Calculated properties

compound, space group, case, theory, remark, result
VAu, P2₁/m, "(0 1 0) surface, 5.5 Å thick film", r²SCAN+SOC, -, surface energy per unit area 1.4 J/m^2
Sc₂ZnGa, Fm3̄m, "(1 1 0) surface, 9.3 Å thick film", DFT (r2SCAN), -, "near-Fermi-level density of states (DOS, window half-width ≈ 0.2 eV) 0.812 states/eV per atom"
Na₂CrF₄, P2₁/c, -, DFT-LDA, -, largest local magnetic moment (spin contribution) 3.969 μ_B
Tl₂RuCl₂Br₄, C2/m, -, DFT (PBEsol), -, "near-Fermi-level density of states (DOS, window half-width ≈ 0.2 eV) 0.539 states/eV per atom; spin polarization near the Fermi level -91.38 %; largest local magnetic moment (spin contribution) 1.200 μ_B"
InGa₂P₃, Pmn2₁, "Ge substitutional on P (next to 1 Ga and 3 In), substituted fraction x = 1/12", DFT (PBEsol), -, substitutional energy 1.4 eV
LaYO₃, P6/mmm, "(101̄1) surface, 16.2 Å thick film", DFT (PBEsol), -, ionization potential (IP) 4.0 eV
AgInTe₂, I4̄2d, "Sc substitutional on Ag, substituted fraction x = 1/8", vdW-DF2, -, substitutional energy -1.2 eV
AsS, C2/m, "Sb substituting for S, 1 in 24", HSE06+D3(BJ), -, substitutional energy 1.0 eV
BaPt3, R-3m, -, r²SCAN+SOC, doubtful, average Fermi velocity 4.978 10⁵ m/s
ordered W₀.₇₅Mo₀.₂₅, I4/mmm, "(1 0 0) surface, 6.7 Å thick film", hybrid DFT (HSE06), doubtful, "near-Fermi-level density of states (DOS, window half-width ≈ 0.2 eV) 0.551 states/eV per atom"
PtPd2Cu, Cmcm, -, DFT (PBEsol), -, enthalpy of formation -0.1 eV per atom
TiNbCAs, P3̄m1, "(112̄0) surface, 8.1 Å thick film", hybrid DFT (HSE06), -, "near-Fermi-level density of states (DOS, window half-width ≈ 0.2 eV) 0.214 states/eV per atom"
hexagonal La₂O₃, P3̄m1, "Sc substitutional on La, substituted fraction x = 1/18", r²SCAN+rVV10, -, substitutional energy 0.4 eV
IrRh6Zn, P4/mmm, "neutral Ir-on-Zn antisite, 32-atom cell", r²SCAN+SOC, -, "near-Fermi-level density of states (DOS, window half-width ≈ 0.4 eV) 1.028 states/eV per atom"
TaAgS₂, P6₃/mmc, "(101̄0) surface, 8.5 Å thick film", HISS+SOC, -, calculated bandgap energy 0.0 eV
InB4P5, Imm2, "Si substituting for In, 1 in 5", DFT (r2SCAN), -, substitutional energy -0.3 eV
PtNi₂Ag₃O₆, C2/m, "neutral O vacancy (site 1 of 2), 36-atom host supercell", r²SCAN+rVV10, -, "near-Fermi-level density of states (DOS, window half-width ≈ 0.4 eV) 0.271 states/eV per atom; spin polarization near the Fermi level 76.83 %; net spin magnetization integrated over the cell 9 μ_B; largest local magnetic moment (spin contribution) 1.530 μ_B"
FeAlF₆, R3̄, "neutral Fe on the Al site, 32-site supercell, all Δμ = 0 relative to the elemental phases", r²SCAN+rVV10, doubtful: it includes the strain energy of another functional's geometry, defect formation energy 5.3 eV
Ta5W3, P4/mmm, -, DFT (r2SCAN), -, enthalpy of formation -0.1 eV per atom
ordered Si₀.₅Sn₀.₅, I2₁3, "(0 0 1) surface, 14.3 Å slab, dangling bonds saturated with H", HSEsol, -, work function 4.4 eV
HfSi2C3, Imm2, "(100) surface, 9.6 Å film", DFT-LDA, -, ionization potential (IP) 4.7 eV
TaNbGe, Pnma, -, DFT (r2SCAN), -, enthalpy of formation -0.5 eV per atom
Pb₂SnS₂Se, P1, "P substitutional on Se (next to 3 Pb and 3 Sn), substituted fraction x = 1/6", DFT (PBEsol), -, substitutional energy 1.2 eV
Ta₃WIr₄, Pmmm, -, BEEF-vdW, -, "near-Fermi-level density of states (DOS, window half-width ≈ 0.4 eV) 0.647 states/eV per atom"
Pd4Te5S3, P3m1, "neutral Pd vacancy (site 4 of 4), 36-atom cell, from the pure elements", PET-OMat-S (machine-learned potential), doubtful: it includes the strain energy of another functional's geometry, defect formation energy 1.0 eV
Ru₂AgCuNi₂, Pm, -, hybrid DFT (HSE06), -, calculated bandgap energy 0.0 eV
W₂ReS₃Se₃, Cm, -, r²SCAN+D3(BJ), -, unit-cell edge length a 12.78 angstrom; b 3.265 angstrom; length of lattice vector c 9.874 angstrom; density 8.534 g/cm3; average nearest-neighbor distance ⟨dNN⟩ 2.430 angstrom; lattice parameter β (conventional cell) 123.1 °
Ra2ScSbO6, Fm-3m, -, r²SCAN-L, -, electron effective mass 0.61 m0
Nb2AlC MAX phase, P63/mmc, -, hybrid DFT (HSE06), -, "near-Fermi-level density of states (DOS, window half-width ≈ 0.4 eV) 0.286 states/eV per atom"
RbFeO₆I, P312, "(112̄0) surface, 5.0 Å thick film", DFT (PBEsol), -, largest local magnetic moment (spin contribution) 2.576 μ_B
half-Heusler MgPtSn, -, "neutral Pt on the Sn site, 24-site supercell, all Δμ = 0 relative to the elemental phases", MS2, doubtful: it includes the strain energy of another functional's geometry, defect formation energy 1.7 eV
MgTaGe, -, "thin film exposing the (001) face, ca. 14 Å thick, in the ordered crystal's own setting, outermost Mg sites occupied by Al", SOGGA, -, work function 4.5 eV